Simulation summary

formula, symmetry, case, functional, remark, result
KCrF3 (potassium chromium trifluoride), C2/m, -2.4% biaxial strain in the (001) plane, PET-OMat-S (machine-learned potential), -, elastic strain energy 6.271 meV per atom; half-trace of the in-plane stress tensor (compression negative) -2.797 GPa
In8P7As, R3, -3.6% uniaxial strain along [0001], PET-MAD-S 1.6 (machine-learned potential), -, elastic strain energy 8.846 meV per atom; axial stress under uniaxial loading (tensile positive) -3.234 GPa
Ga2AsBr, R3m, +1% biaxial strain in the (0001) plane, rev-vdW-DF2, -, elastic strain energy 1.167 meV per atom; half-trace of the in-plane stress tensor (compression negative) 0.747 GPa
WMn, Cmmm, +1.12% shear strain between [100] and [001], MACE-MPA-0 (machine-learned potential), -, elastic strain energy 0.636 meV per atom; τ 1.302 GPa
Ir5Co3Al8, Amm2, +2% biaxial strain in the (100) plane, SevenNet-0 (machine-learned potential), -, elastic strain energy 4.910 meV per atom; half-trace of the in-plane stress tensor (compression negative) 3.252 GPa
WSeTe, -, "atomically thin sheet, +6% uniaxial strain along a shortest lattice vector, other dimensions held", PBE, -, elastic strain energy 26.89 meV per atom; 2D uniaxial stress σ (positive in tension) 4.246 N/m
wurtzite AlN, P63mc, -0.75% biaxial strain in the (0001) plane, AM05, -, elastic strain energy 1.710 meV per atom; half-trace of the in-plane stress tensor (compression negative) -3.465 GPa
AlGa3N4, P3m1, -1.5% uniaxial strain along [11-20], GFN1-xTB (tight binding), -, elastic strain energy 1.314 meV per atom; axial stress under uniaxial loading (tensile positive) -2.196 GPa
Cu3Al, Pmmn, "+1% biaxial strain in the (010) plane, other dimensions held", EAM (force field), -, elastic strain energy 2.258 meV per atom; half-trace of the in-plane stress tensor (compression negative) 2.886 GPa
B2NP, R3m, "+3% biaxial strain in the (0001) plane, other dimensions held", SevenNet-0 (machine-learned potential), -, elastic strain energy 30.15 meV per atom; half-trace of the in-plane stress tensor (compression negative) 16.73 GPa
tetragonal lead titanium oxide, P4mm, "-3.6% biaxial strain in the (110) plane, other dimensions held", HSE06, doubtful: it includes the strain energy of another functional's geometry, elastic strain energy 7.770 meV per atom
Ga4PAsSb2, Pm, +1.2% uniaxial strain along [100], PBE, -, elastic strain energy 0.716 meV per atom; axial stress under uniaxial loading (tensile positive) 0.790 GPa
rhombohedral antimony, R-3m, -2% biaxial strain in the (0001) plane, PBE+D3, -, elastic strain energy 7.945 meV per atom; half-trace of the in-plane stress tensor (compression negative) -1.851 GPa
CdZn2O3, P3m1, +2% biaxial strain in the (0001) plane, PBE, -, elastic strain energy 5.029 meV per atom; half-trace of the in-plane stress tensor (compression negative) 2.992 GPa
Mg3ZnO4, Pm-3m, +2% biaxial strain in the (001) plane, PET-OMat-S (machine-learned potential), -, elastic strain energy 6.081 meV per atom; half-trace of the in-plane stress tensor (compression negative) 4.716 GPa
half-Heusler titanium cobalt antimonide, -, -2% biaxial strain in the (111) plane, PBEsol, -, elastic strain energy 11.77 meV per atom; half-trace of the in-plane stress tensor (compression negative) -5.684 GPa